At the r2SCAN+U level, MgMn2O4 [I41/amd] shows a largest local moment of 3.33 Bohr magnetons, a volume magnetization μ0M of 0.00 T and an E(lowest non-FM order) − E(FM) of -46 meV per magnetic atom. In the lab, MgMn2O4 (phase not stated) shows a saturation moment per atom of 0.029 μB (4.2 K, approximate).
At the AMSET without the carriers' screening of phonons (r2SCAN's bands fitted to HSE06's, with spin-orbit coupling) level, ordered Mg₀.₅Zn₀.₅Te₀.₅Se₀.₅ [No. 160] shows a μh (AMSET, 900 K) of 16 cm²/(V s), a peak thermoelectric power factor (PF) for holes calculated with AMSET at 900 K of 6.6 μW/(cm K²), a p-type Seebeck coefficient S (10¹⁹ cm⁻³, 900 K, AMSET) of 378 μV K⁻¹, a dimensionless figure of merit at 900 K, optimized over hole concentration, for an assumed phonon thermal conductivity of 0.47, an AMSET hole mobility along the second-best axis at 900 K of 23 cm²/(V s) and an intrinsic hole–polar-phonon scattering rate at 900 K of 200.7 per ps.
According to HSE06, ordered In₀.₅Al₀.₅N [No. 122] (temperature: 300) has a HSE06 lattice thermal conductivity κ_lat in the c direction at 300 K from the phonon Boltzmann equation of 54.48 W/mK.
According to a fit to the RPA's screening (on r2SCAN's bands), Rb₂WO₄ (rubidium tungstate) [No. 12] has a screening parameter of 1.33 Å⁻¹.
According to r2SCAN, Mn5Si3-type Zr₅Si₃ [No. 193] has a shear modulus G of 88 GPa and an E of 217 GPa. Experimentally, Zr5Si3 (P63/mcm) has a Young's modulus of 220 GPa.
At the r2SCAN+rVV10 level, Rb₂Ag₂SnTe₄ [No. 72] shows a ρ of 5.43 g/cc, an E_compound − E_competing phases of 12 meV atom⁻¹ and an energy of cohesion of 2.98 eV atom⁻¹.
At the r2SCAN level, a (101)-oriented LaFeGe₃ surface [No. 107] shows a surface energy γ of 1.16 J m-2.
According to HSE06, RbCaIBr₂ [No. 99] has a calculated band-gap energy of 5.09 eV.